| crystal | symmetry | system | theory | remark | result |
|---|---|---|---|---|---|
| Sn7Se2Te5 | C2/m | +1.5% shear strain between [100] and [010] | PET-OMAD-S (machine-learned potential) | - | elastic strain energy 1.052 meV/atom; stress in shear 0.756 GPa |
| AgAuAl2O4 | P-6m2 | +2% uniaxial strain along [0001] | GGA-PBEsol | - | elastic strain energy 5.917 meV/atom; uniaxial tensile stress (negative in compression) 8.715 GPa |
| monoclinic Ca3Sn2PbTe6 | C2/m | -0.5% biaxial strain parallel to (001) | PET-OMAD-S (machine-learned potential) | - | elastic strain energy 0.409 meV/atom; ⟨σ_∥⟩ (tension positive) -0.418 GPa |
| A15 V3Al | - | uniaxial strain ε = -0.75% along [110] | MACE-MPA-0 (machine-learned potential) | - | elastic strain energy 0.005 meV/atom; uniaxial tensile stress (negative in compression) -0.272 GPa |
| tetragonal Ga2Te3 | I41md | +1.5% biaxial strain parallel to (001) | PET-MAD-S 1.6 (machine-learned potential) | - | elastic strain energy 2.856 meV/atom; ⟨σ_∥⟩ (tension positive) 0.839 GPa |
| CoNi5 | P4/mmm | +0.8% uniaxial strain along [110] | MEAM (force field) | - | elastic strain energy 0.354 meV/atom; uniaxial tensile stress (negative in compression) 1.301 GPa |
| RbO2Cl | Cmcm | +1% biaxial strain in the (001) plane, other dimensions held | GGA-PBEsol | - | elastic strain energy 0.539 meV/atom; ⟨σ_∥⟩ (tension positive) 0.424 GPa |
| wurtzite ZnSe | - | -3% biaxial strain parallel to (10-10) | PBEsol+D3(BJ) | - | elastic strain energy 14.73 meV/atom; ⟨σ_∥⟩ (tension positive) -3.666 GPa |
| trigonal Cs3NaMoWO8 | P3m1 | -0.5% biaxial strain parallel to (0001) | GGA-PBEsol | - | elastic strain energy 0.196 meV/atom; ⟨σ_∥⟩ (tension positive) -0.314 GPa |
| trigonal Ba3CaTa2O9 | P-3m1 | [1-100], [11-20] shear strain component = +4.5% | r2SCAN meta-GGA | - | elastic strain energy 7.766 meV/atom; stress in shear 3.753 GPa |
| rhombohedral SiP | R3m | uniaxial strain ε = +2% along [1-100] | r²SCAN+D3(BJ) | - | elastic strain energy 4.461 meV/atom; uniaxial tensile stress (negative in compression) 3.539 GPa |
| tetragonal ordered CdS0.6Te0.4 | I-4m2 | uniaxial strain ε = -2.25% along [001] | PET-OMAD-S+D3(BJ) (machine-learned potential) | - | elastic strain energy 0.736 meV/atom; uniaxial tensile stress (negative in compression) -0.362 GPa |
| trigonal InAl2N3 | P3m1 | uniaxial strain ε = -2% along [0001] | PET-OMat-S (machine-learned potential) | - | elastic strain energy 5.331 meV/atom; uniaxial tensile stress (negative in compression) -6.848 GPa |
| 2H-Si | - | +2% biaxial strain parallel to (11-20) | SCC-DFTB (tight binding) | - | elastic strain energy 10.66 meV/atom; ⟨σ_∥⟩ (tension positive) 4.107 GPa |
| layered perovskite Sr2TiO4 | - | [110], [001] shear strain component = +1.2% | PET-OMat-S (machine-learned potential) | - | elastic strain energy 0.466 meV/atom; stress in shear 0.873 GPa |
| orthorhombic Pb3CdSSe3 | Imm2 | -1% biaxial strain parallel to (001) | rVV10 | - | elastic strain energy 2.280 meV/atom; ⟨σ_∥⟩ (tension positive) -1.326 GPa |
| LiNbO3-type MgTiO3 | R3c | -1% biaxial strain in the (10-10) plane | r2SCAN meta-GGA | - | elastic strain energy 2.069 meV/atom; ⟨σ_∥⟩ (tension positive) -3.287 GPa |
| trigonal Sn2GeSi9 | P3m1 | [0001] axis strained by +2.4%, remaining dimensions unchanged | SevenNet-l3i5 (machine-learned potential) | - | elastic strain energy 4.802 meV/atom; uniaxial tensile stress (negative in compression) 2.724 GPa |
| rhombohedral CaPd2Sn | R-3m | uniaxial strain ε = +4.5% along [1-100] | r2SCAN meta-GGA | doubtful | elastic strain energy 12.86 meV/atom |
| marcasite-type FeSe2 | Pnnm | (010) plane strained biaxially by +3%, remaining dimensions unchanged | r2SCAN meta-GGA | - | elastic strain energy 27.33 meV/atom; ⟨σ_∥⟩ (tension positive) 8.358 GPa |
| trigonal GaAl5SbAs5 | P3m1 | -3% biaxial strain parallel to (0001) | WC | - | elastic strain energy 21.71 meV/atom; ⟨σ_∥⟩ (tension positive) -5.018 GPa |
| orthorhombic Cs3H2F | Immm | (001) plane strained biaxially by +1.5%, remaining dimensions unchanged | r²SCAN+D3(BJ) | - | elastic strain energy 1.341 meV/atom; ⟨σ_∥⟩ (tension positive) 0.470 GPa |
| tetragonal Li2CdSnS4 | I-42m | -1.5% biaxial strain parallel to (001) | r2SCAN meta-GGA | - | elastic strain energy 1.885 meV/atom; ⟨σ_∥⟩ (tension positive) -0.902 GPa |
| orthorhombic AlB2N3 | Imm2 | uniaxial strain ε = -0.5% along [010] | optPBE-vdW | - | elastic strain energy 0.353 meV/atom; uniaxial tensile stress (negative in compression) -2.854 GPa |
| beta-SrCN2 | R-3m | +1.8% shear strain between [11-20] and [0001] | r2SCAN meta-GGA | - | elastic strain energy 0.077 meV/atom; stress in shear 0.067 GPa |
| GeSi10C | P3m1 | -2% biaxial strain in the (0001) plane | MACE-MPA-0 (machine-learned potential) | - | elastic strain energy 8.266 meV/atom; ⟨σ_∥⟩ (tension positive) -3.487 GPa |
| Ga2SiSe | I-42d | -1% biaxial strain in the (100) plane | r2SCAN meta-GGA | - | elastic strain energy 1.483 meV/atom; ⟨σ_∥⟩ (tension positive) -1.040 GPa |
| beta-TaNO | - | (001) plane strained biaxially by +2%, remaining dimensions unchanged | vdW-DF2 | - | elastic strain energy 15.53 meV/atom; ⟨σ_∥⟩ (tension positive) 10.44 GPa |
| beta-InSe | - | uniaxial strain ε = +2% along [1-100] | r²SCAN+D3(BJ) | - | elastic strain energy 2.187 meV/atom; uniaxial tensile stress (negative in compression) 1.177 GPa |
| Cu2ZnSnS4 | I-4 | +2.4% biaxial strain in the (001) plane, other dimensions held | PET-OMat-S (machine-learned potential) | - | elastic strain energy 10.05 meV/atom; ⟨σ_∥⟩ (tension positive) 3.127 GPa |
| wurtzite InN | P63mc | (10-10) plane strained biaxially by -4.5%, remaining dimensions unchanged | GFN1-xTB (tight binding) | - | elastic strain energy 43.35 meV/atom; ⟨σ_∥⟩ (tension positive) -9.809 GPa |
| monoclinic CdSnSiO5 | C2/c | uniaxial strain ε = -0.8% along [001] | GGA-PBEsol | - | elastic strain energy 0.411 meV/atom; uniaxial tensile stress (negative in compression) -1.350 GPa |